Simulation summary

r²SCAN run on amorphous In-Ga-Zn oxide (In:Ga:Zn = 1:4:1), Ga atom (bonded to 5 O; 3.78 Å from the defect) at an O vacancy holding one H (charge -1; as H on metal; the missing O was bonded to 1 In, 1 Ga and 2 Zn; nearest metals Zn at 1.9 Å, Zn at 2.0 Å, Ga at 2.2 Å, In at 2.2 Å and Ga at 3.4 Å) (remark: not checked against measurements; a learned potential made the glass; metals trap two of the electrons, and in HSE06 such forms are almost never as stable as charge +1; includes a lasting rearrangement of the glass; without the cell's charged background, about 0.2 eV higher per unit of positive charge; with the core hole its sign may differ) finished: ΔE_B(Ga 1s, initial state) with respect to the pristine-film Ga average = 0.39 eV, defect-induced initial-state shift in the Ga 1s binding energy of the same atom = 0.52 eV
r²SCAN run on amorphous InGaZnO_x (In/Ga/Zn molar ratio 2/1/1), Ga atom (bonded to 4 O; to 5 O without the defect; 2.17 Å from the defect) at an O vacancy (charge +2; the missing O was bonded to 1 In, 2 Ga and 1 Zn; nearest metals In at 1.9 Å, Ga at 2.2 Å, Zn at 2.2 Å, Ga at 2.3 Å and Zn at 2.9 Å) (remark: not checked against measurements; a learned potential made the glass; without the cell's charged background, about 0.2 eV higher per unit of positive charge; with the core hole its sign may differ) finished: ΔE_B(Ga 1s, initial state) with respect to the pristine-film Ga average = -0.11 eV, defect-induced initial-state shift in the Ga 1s binding energy of the same atom = 0.18 eV
r²SCAN run on amorphous oxide of Ga and Zn in the atomic ratio 2:1, Ga atom (bonded to 5 O; 3.75 Å from the defect) at an O vacancy holding two H (charge 0; as two H on metals; the missing O was bonded to 2 Ga and 1 Zn; nearest metals Ga at 1.7 Å, Ga at 1.9 Å, Zn at 2.0 Å, Zn at 3.0 Å and Ga at 3.1 Å) (remark: not checked against measurements; a learned potential made the glass; with the core hole its sign may differ) finished: ΔE_B(Ga 1s, initial state) with respect to the pristine-film Ga average = 0.17 eV, defect-induced initial-state shift in the Ga 1s binding energy of the same atom = 0.00 eV
r²SCAN run on amorphous oxide of Ga and Zn in the atomic ratio 1:1, Ga atom (bonded to 4 O; 3.27 Å from the defect) at interstitial H (charge +1; as a hydroxyl; nearest metals Zn at 2.4 Å, Zn at 2.4 Å, Zn at 2.4 Å, Zn at 2.7 Å and Ga at 2.7 Å) (remark: not checked against measurements; a learned potential made the glass; without the cell's charged background, about 0.2 eV higher per unit of positive charge; with the core hole its sign may differ) finished: ΔE_B(Ga 1s, initial state) with respect to the pristine-film Ga average = 0.10 eV, defect-induced initial-state shift in the Ga 1s binding energy of the same atom = 0.07 eV
r²SCAN run on amorphous In-Ga-Zn oxide (In:Ga:Zn = 5:1:3), Ga atom (bonded to 4 O; to 5 O without the defect; 2.32 Å from the defect) at an O vacancy holding two H (charge +2; as one H on metal and a hydroxyl; the missing O was bonded to 2 In, 1 Ga and 1 Zn; nearest metals In at 2.2 Å, Zn at 2.2 Å, In at 2.3 Å, Ga at 2.3 Å and In at 3.4 Å) (remark: not checked against measurements; a learned potential made the glass; without the cell's charged background, about 0.2 eV higher per unit of positive charge; with the core hole its sign may differ) finished: ΔE_B(Ga 1s, initial state) with respect to the pristine-film Ga average = 0.34 eV, defect-induced initial-state shift in the Ga 1s binding energy of the same atom = 0.42 eV
r²SCAN run on amorphous InGaZnO_x (In/Ga/Zn molar ratio 4/2/3), Ga atom (bonded to 4 O; 2.54 Å from the defect) at an O vacancy (charge +2; the missing O was bonded to 2 In, 1 Ga and 1 Zn; nearest metals In at 2.1 Å, Zn at 2.3 Å, Ga at 2.5 Å, In at 2.7 Å and In at 3.4 Å) (remark: not checked against measurements; a learned potential made the glass; without the cell's charged background, about 0.2 eV higher per unit of positive charge; with the core hole its sign may differ) finished: ΔE_B(Ga 1s, initial state) with respect to the pristine-film Ga average = 0.29 eV, defect-induced initial-state shift in the Ga 1s binding energy of the same atom = 0.29 eV
r²SCAN run on amorphous InGaZnO4 generated with a cooling rate of 270 K/ps, Ga atom (bonded to 4 O; to 5 O without the defect; 1.95 Å from the defect) at an O vacancy (charge +2; the missing O was bonded to 1 In and 2 Ga; nearest metals Ga at 2.0 Å, In at 2.1 Å, In at 2.8 Å, Ga at 3.0 Å and Ga at 3.1 Å) (remark: not checked against measurements; a learned potential made the glass; without the cell's charged background, about 0.2 eV higher per unit of positive charge; with the core hole its sign may differ) finished: ΔE_B(Ga 1s, initial state) with respect to the pristine-film Ga average = 0.35 eV, defect-induced initial-state shift in the Ga 1s binding energy of the same atom = 0.41 eV
r²SCAN run on amorphous InGaZnO_x (In/Ga/Zn molar ratio 3/1/2), Ga atom (bonded to 4 O; 3.51 Å from the defect) at an O vacancy (charge +2; the missing O was bonded to 4 In; nearest metals In at 2.3 Å, In at 2.4 Å, In at 2.5 Å, In at 2.6 Å and Ga at 3.5 Å) (remark: not checked against measurements; a learned potential made the glass; without the cell's charged background, about 0.2 eV higher per unit of positive charge; with the core hole its sign may differ) finished: ΔE_B(Ga 1s, initial state) with respect to the pristine-film Ga average = 0.22 eV, defect-induced initial-state shift in the Ga 1s binding energy of the same atom = 0.21 eV
r²SCAN run on amorphous In-Ga oxide (In:Ga = 1:1), Ga atom (bonded to 4 O; 2.57 Å from the defect) at interstitial H (charge -1; as H on metal; nearest metals Ga at 1.5 Å, Ga at 2.6 Å, Ga at 2.9 Å, In at 2.9 Å and Ga at 3.0 Å) (remark: not checked against measurements; a learned potential made the glass; usually not the lowest form at this charge; includes a lasting rearrangement of the glass; without the cell's charged background, about 0.2 eV higher per unit of positive charge; with the core hole its sign may differ) finished: ΔE_B(Ga 1s, initial state) with respect to the pristine-film Ga average = -0.40 eV, defect-induced initial-state shift in the Ga 1s binding energy of the same atom = 0.00 eV
r²SCAN run on amorphous InGaZnO_x (In/Ga/Zn molar ratio 1/3/2), Ga atom (bonded to 4 O; 3.54 Å from the defect) at an O vacancy (charge +2; the missing O was bonded to 1 In, 1 Ga and 2 Zn; nearest metals Ga at 2.0 Å, Zn at 2.1 Å, Zn at 2.5 Å, In at 2.7 Å and Ga at 3.5 Å) (remark: not checked against measurements; a learned potential made the glass; includes a lasting rearrangement of the glass; without the cell's charged background, about 0.2 eV higher per unit of positive charge; with the core hole its sign may differ) finished: ΔE_B(Ga 1s, initial state) with respect to the pristine-film Ga average = 0.11 eV, defect-induced initial-state shift in the Ga 1s binding energy of the same atom = 0.01 eV
r²SCAN run on a-Ga2O3, Ga atom (bonded to 4 O; to 5 O without the defect; 3.47 Å from the defect) at an O vacancy (charge +2; the missing O was bonded to 3 Ga; nearest metals Ga at 1.9 Å, Ga at 1.9 Å, Ga at 2.0 Å, Ga at 3.1 Å and Ga at 3.2 Å) (remark: not checked against measurements; a learned potential made the glass; without the cell's charged background, about 0.2 eV higher per unit of positive charge; with the core hole its sign may differ) finished: ΔE_B(Ga 1s, initial state) with respect to the pristine-film Ga average = 0.48 eV, defect-induced initial-state shift in the Ga 1s binding energy of the same atom = 0.25 eV
r²SCAN run on amorphous Ga-Zn oxide (Ga:Zn = 1:2), Ga atom (bonded to 4 O; 3.35 Å from the defect) at an O vacancy (charge +2; the missing O was bonded to 2 Ga and 1 Zn; nearest metals Zn at 2.8 Å, Ga at 2.9 Å, Ga at 3.0 Å, Zn at 3.0 Å and Ga at 3.3 Å) (remark: not checked against measurements; a learned potential made the glass; includes a lasting rearrangement of the glass; without the cell's charged background, about 0.2 eV higher per unit of positive charge; with the core hole its sign may differ) finished: ΔE_B(Ga 1s, initial state) with respect to the pristine-film Ga average = 0.30 eV, defect-induced initial-state shift in the Ga 1s binding energy of the same atom = 0.10 eV
r²SCAN run on amorphous InGaZnO_x (In/Ga/Zn molar ratio 2/1/2), Ga atom (bonded to 4 O; 3.36 Å from the defect) at interstitial H (charge -1; as H on metal; nearest metals Ga at 1.6 Å, Ga at 1.9 Å, Zn at 3.1 Å, In at 3.1 Å and Ga at 3.4 Å) (remark: not checked against measurements; a learned potential made the glass; usually not the lowest form at this charge; includes a lasting rearrangement of the glass; without the cell's charged background, about 0.2 eV higher per unit of positive charge; with the core hole its sign may differ) finished: ΔE_B(Ga 1s, initial state) with respect to the pristine-film Ga average = -0.19 eV, defect-induced initial-state shift in the Ga 1s binding energy of the same atom = 0.09 eV
r²SCAN run on amorphous InGaZnO_x (In/Ga/Zn molar ratio 1/2/1), Ga atom (bonded to 5 O; to 6 O without the defect; 3.73 Å from the defect) at interstitial H (charge -1; as a hydroxyl; nearest metals Zn at 2.3 Å, Zn at 2.4 Å, Zn at 2.6 Å, Ga at 2.8 Å and Ga at 3.5 Å) (remark: not checked against measurements; a learned potential made the glass; metals trap two of the electrons, and in HSE06 such forms are almost never as stable as charge +1; includes a lasting rearrangement of the glass; without the cell's charged background, about 0.2 eV higher per unit of positive charge; with the core hole its sign may differ) finished: ΔE_B(Ga 1s, initial state) with respect to the pristine-film Ga average = -0.07 eV, defect-induced initial-state shift in the Ga 1s binding energy of the same atom = -0.10 eV
r²SCAN run on amorphous Ga-Zn oxide (Ga:Zn = 5:1), Ga atom (bonded to 5 O; 3.88 Å from the defect) at an O vacancy (charge 0; the missing O was bonded to 3 Ga; nearest metals Ga at 1.5 Å, Ga at 1.6 Å, Ga at 2.2 Å, Ga at 3.1 Å and Zn at 3.5 Å) (remark: not checked against measurements; a learned potential made the glass; with the core hole its sign may differ) finished: ΔE_B(Ga 1s, initial state) with respect to the pristine-film Ga average = 0.40 eV, defect-induced initial-state shift in the Ga 1s binding energy of the same atom = 0.08 eV
r²SCAN run on amorphous In-Ga-Zn oxide (In:Ga:Zn = 3:2:1), Ga atom (with a share of the trapped electrons; neighbours O at 1.85, 1.89 and 2.02 Å; nearest metal In at 2.63 Å; 1.53 Å from the defect) at an O vacancy (charge 0; the missing O was bonded to 1 In and 2 Ga; nearest metals Ga at 1.5 Å, In at 1.9 Å, Ga at 2.2 Å, Ga at 3.4 Å and Ga at 3.5 Å) (remark: not checked against measurements; a learned potential made the glass; with the core hole its sign may differ) finished: ΔE_B(Ga 1s, initial state) with respect to the pristine-film Ga average = 0.10 eV, defect-induced initial-state shift in the Ga 1s binding energy of the same atom = 0.22 eV